Computed values

| Crystal | Space group | Case | Theory | Remark | Result | experiment |
|---|---|---|---|---|---|---|
| monoclinic LuScAl4S8 | C2/m | - | HSE06 | without LO-TO splitting | highest optical phonon frequency at Γ 395 cm-1 | - |
| Rh2O3(II)-type gallium(III) oxide | - | uniaxially strained by +2% along [001], zero transverse strain | rev-vdW-DF2 | - | computed Eg^dir 2.404 eV | unstrained Ga2O3 (β, C2/m): smallest direct gap = 4.9 eV (ARPES) |